Simulation summary

When Ni4SnSiO8 [F-43m] (at 4 gigapascals) is calculated with HSE06, the calculated VBM–CBM gap is 3.5 eV.